DFT results

Q: What does PET-OMAD-S (machine-learned potential) give for Ti6PdSb2 in P-62m?
A: The energy of formation is -0.48 eV/atom.

Q: What does PET-MAD-S 1.6+D3(BJ) (machine-learned potential) give for BeGaAlTe4 in I-4 (+1.6% biaxial strain in the (001) plane)?
A: The energy relative to the unstrained cell is 2.848 meV/atom and the mean in-plane stress, positive in tension is 0.974 GPa.

Task: estimate the SevenNet-0 (machine-learned potential) result for BaRuNiGe2 in I-4m2 (remark: doubtful: it relaxed to a cell whose proportions differ from the given one's by over 8%).
Answer: elastic constant C44 24.06 GPa, Poisson's ratio (Hill average) 0.333, longitudinal speed of sound in a polycrystal 3.557 km/s, transverse speed of sound in a polycrystal 1.781 km/s and elastic Debye temperature 214.9 K

Experiment gives Ir (fcc, Fm-3m) a Debye temperature of 430 K (mean value).
Q: What does r2SCAN give for hcp Ir in P63/mmc?
A: The elastic Debye temperature is 359.2 K.

Q: What does AM05 give for BaSrGe in F-43m (remark: without LO-TO splitting)?
A: The top optical phonon is 112 cm-1.

Q: What does EAM (force field) give for Pt2AuCu in P4/mmm?
A: The lowest optical phonon at the zone centre (negative if imaginary) is 95.59 cm⁻¹.

Q: What does PBEsol+DMFT give for TiTa2Mo3 in P4/mmm?
A: The largest lasting moment of a d shell in the paramagnet is 0.149 μB, the largest instantaneous moment of a d shell is 1.763 μB and the mass enhancement of the quasiparticles is 1.108.

Task: estimate the r²SCAN+SOC result for Hf2WSn3 in R-3m.
Answer: volume 20.9 Å³/atom

Q: What does PBEsol give for HgRh2NiC in P4/mmm (remark: without LO-TO splitting)?
A: The top optical phonon is 453 cm-1.

Q: What does PBEsol give for Ba2LaBiO6 in C2/m (remark: without LO-TO splitting)?
A: The top optical phonon is 630 cm-1.

Task: estimate the r2SCAN result for Pd3AgCu2 in P-3m1.
Answer: lattice constant a 2.754 Å, lattice constant c 13.01 Å, density 10.77 g/cm³, mean distance to the nearest neighbour 2.633 Å, shortest distance from Cu to its first shell of neighbours 2.607 Å and longest distance from Cu to its first shell of neighbours 2.754 Å

Q: What does optPBE-vdW give for TaMnFeSn in F-43m (remark: doubtful: the gap is so narrow that the bands may be inverted)?
A: The hole mass (harmonic mean over directions) is 0.396 m_e.